Calculated properties

crystal & symmetry & method & bulk elastic modulus [GPa] \\
\hline
NiCu$_{2}$Si & No. 216 & DFT-r2SCAN & 192 \\
W$_{2}$ScAuO$_{8}$ & No. 15 & DFT-r2SCAN & 92 \\